Simulation summary

Compound	Space group	Case	Method	Remark	Result
uncovered (0001) face of cobalt	-	surface Co atom (bonded to 9 Co, and to Cl and Hf of the adsorbate; 0.1 Å above the adsorbate-free surface's top heavy atom; one of 2 alike) beside intact adsorbed HfCp2Cl2, at a coverage of 1.19/nm²	PBEsol ΔSCF on r2SCAN+rVV10 geometries	its lab check passed, but had no case like this; its calibration, in a metal, may not carry over; about the mean of a spin-split line	Co 2p3/2 core-level binding energy (CLBE, Fermi-level reference, aligned to one measured peak) 778.13 eV
gaseous SnHBr	-	name: bromohydridotin	G0W0@ωB97X-D3(BJ)//ωB97X-D3(BJ)	not checked against measurements	vertical ionization energy from occupied level 2 (counted from the HOMO, degenerate levels as one) 10.7 eV; vertical ionization energy from occupied level 3 (counted from the HOMO, degenerate levels as one) 11.7 eV; vertical ionization energy from occupied level 4 (counted from the HOMO, degenerate levels as one) 15.8 eV; vertical ionization energy from occupied level 5 (counted from the HOMO, degenerate levels as one) 23.5 eV
ZnSe	F-43m	Zn vacancy at the Se core of the 30° Shockley partial, Burgers vector 1/6⟨112⟩, line along ⟨110⟩, glide plane (111), lowest core structure found, one defect per 16.0 Å of line	HSE06 on r2SCAN geometries	the same calculation in r2SCAN missed its lab check in Si; the core shifts or is rebuilt, so it depends on the defects' spacing	dislocation binding energy for a Fermi level 1.03 eV above the valence band maximum, positive if attractive 1.21 eV; dislocation binding energy for a Fermi level 2.31 eV above the valence band maximum, positive if attractive -0.43 eV
amorphous In-Ga-O with In:Ga = 2:1	-	O atom (bonded to 1 In and 2 Ga at 1.82 to 2.20 Å), defect-free, melt-quenched sample 7	HSE06 on r2SCAN geometries	such values missed their lab check; a learned potential made the glass	C_Q(¹⁷O) 5.05 MHz
F-terminated wurtzite ZnO(10-10) with 11.9 F/nm²	-	ligand transfer F* + HfCl4 → Cl* + HfFCl3, which hands Cl to a top Zn atom (originally bonded to 4 F and 1 O), surface area of 1.34 nm² per cell	RPBE//r2SCAN+rVV10	r2SCAN+rVV10 missed its lab check on barriers; a higher saddle may lie on the way; the saddle may be that of another motion; the surface is metastable, as it has a lower form	activation energy from the adsorbed state 0.38 eV; transition-state energy relative to the separated reactants 0.05 eV; activation energy of the reverse reaction, measured from the adsorbed products -0.21 eV
HfSiO4	I41/amd	Ti on Hf's site next to a vacancy of O, charge -1, spin 1/2, about Cs symmetry, nucleus: Si with 3 O at 1.68 to 1.69 Å, 3.37 Å from the atom with the most spin	PBEsol on HSE06 geometries	the isotropic part lacks core polarization	²⁹Si Fermi contact term 45.2 MHz; silicon-29 dipolar hyperfine coupling constant (A∥ − A_iso)/2 1.54 MHz
pristine AlN(10-10)	-	etch step *Al + *NH2 + HCl(g) → *Al-Cl + NH3(g) (HCl turning NH2 into NH3; once the site has reacted with 2 HCl), simulation cell of 0.93 nm²	r2SCAN+rVV10	-	length of the newly formed Al–Cl bond in the product 2.23 Å
Ru_Si at the (114)[1-10] symmetric tilt grain boundary in C11b MoSi₂	-	areal solute density 1/0.81 nm⁻²	RPBE	not checked against measurements	E_seg,min (from a substitutional site in bulk MoSi₂, negative if bound) -3.69 eV
RhSi	Pnma	Au_Rh	r2SCAN	not checked against measurements	dissolution energy of Au with elemental bulk Au and Rh as reference states 1.78 eV
C diffusion along the coincidence interface of Cu(111) with N-terminated WC-type TaN(0001)	-	4:3 coincidence cell, rotation angle 30°, TaN strained by -0.6% and -0.6%	r2SCAN	this method missed its lab check; an idealized interface	energy of substitutional C above the most favourable C configuration there 0.00 eV; ΔE(C_i) relative to the most stable C state there 0.28 eV
bare Ru(0001)	-	one impact of a neutral 25 eV F atom, incident along the normal, on a line that passes 0.77 Å from Ru at the top and 1.30 Å from Ru 2.0 Å below the top, slab at 0 K, depths below the host's highest atom, negative above it	r2SCAN molecular dynamics	one trajectory, not a mean	projectile's kinetic energy 28.3 fs into the simulation 17.46 eV; projectile's kinetic energy 33 fs into the simulation 18.58 eV; projectile's kinetic energy 37.6 fs into the simulation 18.54 eV; projectile's kinetic energy 46.8 fs into the simulation 17.64 eV; projectile's kinetic energy 51.6 fs into the simulation 16.94 eV
the gas-phase ligand exchange WO2Cl2 + SiH2I2 → WO2ClI + SiH2ClI	-	-	ωB97X-D3(BJ)	-	entropy of activation at 298 K and 1 bar (singlet pathway, from separated reactants) -181.1 J/(mol K); zero-point energy correction to the activation enthalpy from separated reactants (singlet pathway) 2.9 kJ/mol